## SrZnB2O5 (C2)
r²SCAN + SOC results
valence spin splitting: 17 meV
conduction spin splitting: 0.00 meV

## InCa3P3 (Pnma, #62)
r²SCAN + SOC results
valence spin splitting: 0.00 meV
valence spin splitting coefficient α: 0.00 eV Å
conduction spin splitting: 0.00 meV
conduction spin splitting coefficient α: 0.00 eV Å

## Pb2SrBr6 (C2/m, #12)
r²SCAN + SOC results
valence spin splitting: 0.00 meV
valence spin splitting coefficient α: 0.00 eV Å
conduction spin splitting: 0.00 meV
conduction spin splitting coefficient α: 0.00 eV Å

## C4H2Ag2O4 (P21/c, #14)
r²SCAN + SOC results
valence spin splitting: 0.00 meV
valence spin splitting coefficient α: 0.00 eV Å
conduction spin splitting: 0.00 meV
conduction spin splitting coefficient α: 0.00 eV Å

## strontium dioxide (SrO2) (Immm, #71)
r²SCAN + SOC results
valence spin splitting: 0.00 meV
valence spin splitting coefficient α: 0.00 eV Å
conduction spin splitting: 0.00 meV
conduction spin splitting coefficient α: 0.00 eV Å

## K2NaCaBr5 (Cmc21)
r²SCAN + SOC results
valence spin splitting: 14 meV
valence spin splitting coefficient α: 0.19 eV Å
conduction spin splitting: 0.00 meV

## AlAcBaS4 (P21/m, #11)
r²SCAN + SOC results
valence spin splitting: 0.00 meV
valence spin splitting coefficient α: 0.00 eV Å
conduction spin splitting: 0.00 meV
conduction spin splitting coefficient α: 0.00 eV Å

## K8OI3Br3 (R-3m, #166)
r²SCAN + SOC results
valence spin splitting: 0.00 meV
valence spin splitting coefficient α: 0.00 eV Å
conduction spin splitting: 0.00 meV
conduction spin splitting coefficient α: 0.00 eV Å

## ZrK2Te3 (P21/c, #14)
r²SCAN + SOC results
valence spin splitting: 0.00 meV
valence spin splitting coefficient α: 0.00 eV Å
conduction spin splitting: 0.00 meV
conduction spin splitting coefficient α: 0.00 eV Å

## SrAl2O4 (Ama2)
r²SCAN + SOC results
valence spin splitting: 0.00 meV
conduction spin splitting: 0.00 meV

## C21H15F2NO (P21)
r²SCAN + SOC results
valence spin splitting: 0.00 meV
conduction spin splitting: 0.00 meV

## SrAgKCl4 (P21/m, #11)
r²SCAN + SOC results
valence spin splitting: 0.00 meV
valence spin splitting coefficient α: 0.00 eV Å
conduction spin splitting: 0.00 meV
conduction spin splitting coefficient α: 0.00 eV Å

## Sr3BiV3O12 (C2/m)
r²SCAN + SOC results
valence spin splitting: 0.00 meV
valence spin splitting coefficient α: 0.00 eV Å
conduction spin splitting: 0.00 meV
conduction spin splitting coefficient α: 0.00 eV Å

## C28H24Cd2N6O12 (P-1, #2)
r²SCAN + SOC results
valence spin splitting: 0.00 meV
valence spin splitting coefficient α: 0.00 eV Å
conduction spin splitting: 0.00 meV
conduction spin splitting coefficient α: 0.00 eV Å

## NbSr5N5 (Pbcm, #57)
r²SCAN + SOC results
valence spin splitting: 0.00 meV
valence spin splitting coefficient α: 0.00 eV Å
conduction spin splitting: 0.00 meV
conduction spin splitting coefficient α: 0.00 eV Å

## Rb2FrF3 (Immm, #71)
r²SCAN + SOC results
valence spin splitting: 0.00 meV
valence spin splitting coefficient α: 0.00 eV Å
conduction spin splitting: 0.00 meV
conduction spin splitting coefficient α: 0.00 eV Å